- skutterudite BaPt4Ge12, r2SCAN structure: r²SCAN + Boltzmann transport with a constant mean free path (remark: this method missed its lab check) ordinary R_H at 295 K (low-field limit, negative if electron-like) 4.51 ×10⁻¹⁰ m³/C
- SrAu2Ga2 (P4/nmm), r2SCAN structure: r²SCAN + Boltzmann transport with a constant mean free path (remark: this method missed its lab check; the mean Hall coefficient's sign depends on the scattering that is assumed; the bands' parts of the mean Hall coefficient nearly cancel, so unequal scattering could change even its sign; so anisotropic that a polycrystal's value can lie far from the mean) ordinary low-field Hall coefficient R_H for B ∥ a at 295 K (negative for electrons) 0.596 ×10⁻¹⁰ m³/C, ordinary Hall resistivity per unit field ρ_H/B at 295 K for weak B along c (negative for electron-like conduction) 0.124 ×10⁻¹⁰ m³/C, 295 K ordinary Hall coeff. (low field, avg. over directions, − for electrons, + for holes) 0.439 ×10⁻¹⁰ m³/C
- ZrOs (Pm-3m), r2SCAN structure: r²SCAN + spin-orbit coupling + Boltzmann transport with a constant relaxation time (remark: the same calculation in r2SCAN missed its lab check on Hall coefficients for a constant mean free path) ordinary R_H at 295 K (low-field limit, negative if electron-like) 5.04 ×10⁻¹⁰ m³/C
- Y2Cu2In (P4/mbm), r2SCAN structure: r²SCAN + Boltzmann transport with a constant relaxation time (remark: this method missed its lab check on Hall coefficients for a constant mean free path) ordinary low-field Hall coefficient R_H for B ∥ a at 295 K (negative for electrons) 1.13 ×10⁻¹⁰ m³/C, ordinary Hall resistivity per unit field ρ_H/B at 295 K for weak B along c (negative for electron-like conduction) 2.95 ×10⁻¹⁰ m³/C, 295 K ordinary Hall coeff. (low field, avg. over directions, − for electrons, + for holes) 1.74 ×10⁻¹⁰ m³/C
- C14 Laves phase KAu2, r2SCAN structure: r²SCAN + spin-orbit coupling + Boltzmann transport with a constant relaxation time (remark: the same calculation in r2SCAN missed its lab check on Hall coefficients for a constant mean free path) ordinary low-field Hall coefficient R_H for B ∥ a at 295 K (negative for electrons) -0.799 ×10⁻¹⁰ m³/C, ordinary Hall resistivity per unit field ρ_H/B at 295 K for weak B along c (negative for electron-like conduction) -3.21 ×10⁻¹⁰ m³/C, 295 K ordinary Hall coeff. (low field, avg. over directions, − for electrons, + for holes) -1.60 ×10⁻¹⁰ m³/C
- LiLaBi2 (P4/nmm), r2SCAN structure: PBEsol + Boltzmann transport with a constant mean free path (remark: the same calculation in r2SCAN missed its lab check; without dispersion, so weakly bound layers or chains may lie too far apart; so anisotropic that a polycrystal's value can lie far from the mean) ordinary low-field Hall coefficient R_H for B ∥ a at 295 K (negative for electrons) -0.274 ×10⁻¹⁰ m³/C, ordinary Hall resistivity per unit field ρ_H/B at 295 K for weak B along c (negative for electron-like conduction) 5.41 ×10⁻¹⁰ m³/C, 295 K ordinary Hall coeff. (low field, avg. over directions, − for electrons, + for holes) 1.62 ×10⁻¹⁰ m³/C
- Sr3Sn5 (Cmcm), r2SCAN structure, axes b < a < c: HSE06 + Boltzmann transport with a constant relaxation time (remark: the same calculation in r2SCAN missed its lab check on Hall coefficients for a constant mean free path) ordinary low-field Hall coefficient R_H for B ∥ a at 295 K (negative for electrons) 0.613 ×10⁻¹⁰ m³/C, ordinary Hall coefficient R_0 at 295 K in a weak field parallel to b (negative for electron-like carriers) 1.65 ×10⁻¹⁰ m³/C, ordinary Hall resistivity per unit field ρ_H/B at 295 K for weak B along c (negative for electron-like conduction) -2.68 ×10⁻¹⁰ m³/C, 295 K ordinary Hall coeff. (low field, avg. over directions, − for electrons, + for holes) -0.141 ×10⁻¹⁰ m³/C
- SrNi2Ge (P63/mmc), r2SCAN structure: r²SCAN + Boltzmann transport with a constant mean free path (remark: this method missed its lab check; so anisotropic that a polycrystal's value can lie far from the mean) ordinary low-field Hall coefficient R_H for B ∥ a at 295 K (negative for electrons) -1.05 ×10⁻¹⁰ m³/C, ordinary Hall resistivity per unit field ρ_H/B at 295 K for weak B along c (negative for electron-like conduction) 0.609 ×10⁻¹⁰ m³/C, 295 K ordinary Hall coeff. (low field, avg. over directions, − for electrons, + for holes) -0.494 ×10⁻¹⁰ m³/C
- Y3Ru (Pnma), r2SCAN structure, axes c < a < b: LAK + Boltzmann transport with a constant relaxation time (remark: the same calculation in r2SCAN missed its lab check on Hall coefficients for a constant mean free path) ordinary low-field Hall coefficient R_H for B ∥ a at 295 K (negative for electrons) -4.22 ×10⁻¹⁰ m³/C, ordinary Hall coefficient R_0 at 295 K in a weak field parallel to b (negative for electron-like carriers) -7.61 ×10⁻¹⁰ m³/C, ordinary Hall resistivity per unit field ρ_H/B at 295 K for weak B along c (negative for electron-like conduction) 3.88 ×10⁻¹⁰ m³/C, 295 K ordinary Hall coeff. (low field, avg. over directions, − for electrons, + for holes) -2.65 ×10⁻¹⁰ m³/C
- LiIrAl2 (Fm-3m): PBEsol + Boltzmann transport with electron-phonon scattering (remark: the same calculation in r2SCAN missed its lab check on Hall coefficients for a constant mean free path) ordinary R_H at 295 K (low-field limit, negative if electron-like) 0.881 ×10⁻¹⁰ m³/C, lattice-scattering-limited Hall mobility at 295 K 9.3 cm² V⁻¹ s⁻¹
- SrZn2 (Imma), r2SCAN structure, axes a < c < b: PBEsol + Boltzmann transport with a constant mean free path (remark: the same calculation in r2SCAN missed its lab check; a component's sign depends on the scattering that is assumed) ordinary low-field Hall coefficient R_H for B ∥ a at 295 K (negative for electrons) -2.44 ×10⁻¹⁰ m³/C, ordinary Hall coefficient R_0 at 295 K in a weak field parallel to b (negative for electron-like carriers) 0.212 ×10⁻¹⁰ m³/C, ordinary Hall resistivity per unit field ρ_H/B at 295 K for weak B along c (negative for electron-like conduction) 2.30 ×10⁻¹⁰ m³/C, 295 K ordinary Hall coeff. (low field, avg. over directions, − for electrons, + for holes) 0.024 ×10⁻¹⁰ m³/C
- Rh6Sn5B2 (P-62m), r2SCAN structure: LAK + Boltzmann transport with a constant relaxation time (remark: the same calculation in r2SCAN missed its lab check on Hall coefficients for a constant mean free path) ordinary low-field Hall coefficient R_H for B ∥ a at 295 K (negative for electrons) 1.82 ×10⁻¹⁰ m³/C, ordinary Hall resistivity per unit field ρ_H/B at 295 K for weak B along c (negative for electron-like conduction) -4.22 ×10⁻¹⁰ m³/C, 295 K ordinary Hall coeff. (low field, avg. over directions, − for electrons, + for holes) -0.192 ×10⁻¹⁰ m³/C
- BaPdGe3 (I4mm), r2SCAN structure: PBEsol + Boltzmann transport with a constant relaxation time (remark: the same calculation in r2SCAN missed its lab check on Hall coefficients for a constant mean free path; the mean Hall coefficient's sign depends on the scattering that is assumed) ordinary low-field Hall coefficient R_H for B ∥ a at 295 K (negative for electrons) 1.95 ×10⁻¹⁰ m³/C, ordinary Hall resistivity per unit field ρ_H/B at 295 K for weak B along c (negative for electron-like conduction) 3.22 ×10⁻¹⁰ m³/C, 295 K ordinary Hall coeff. (low field, avg. over directions, − for electrons, + for holes) 2.37 ×10⁻¹⁰ m³/C
- Rh3P2 (P-4m2), r2SCAN structure: HSE06 + Boltzmann transport with a constant relaxation time (remark: the same calculation in r2SCAN missed its lab check on Hall coefficients for a constant mean free path; the lattice has imaginary phonons at 295 K in one or more functionals) ordinary low-field Hall coefficient R_H for B ∥ a at 295 K (negative for electrons) 1.45 ×10⁻¹⁰ m³/C, ordinary Hall resistivity per unit field ρ_H/B at 295 K for weak B along c (negative for electron-like conduction) -2.05 ×10⁻¹⁰ m³/C, 295 K ordinary Hall coeff. (low field, avg. over directions, − for electrons, + for holes) 0.287 ×10⁻¹⁰ m³/C
- CaPd2Ge2 (I4/mmm), r2SCAN structure: r²SCAN + Boltzmann transport with a constant mean free path (remark: this method missed its lab check; the bands' parts of the mean Hall coefficient nearly cancel, so unequal scattering could change even its sign) ordinary low-field Hall coefficient R_H for B ∥ a at 295 K (negative for electrons) 0.446 ×10⁻¹⁰ m³/C, ordinary Hall resistivity per unit field ρ_H/B at 295 K for weak B along c (negative for electron-like conduction) 0.887 ×10⁻¹⁰ m³/C, 295 K ordinary Hall coeff. (low field, avg. over directions, − for electrons, + for holes) 0.593 ×10⁻¹⁰ m³/C
- L21 Ni2TaAl, r2SCAN structure: LAK + Boltzmann transport with a constant mean free path (remark: the same calculation in r2SCAN missed its lab check; the lattice has imaginary phonons at 295 K in one or more functionals) ordinary R_H at 295 K (low-field limit, negative if electron-like) 2.85 ×10⁻¹⁰ m³/C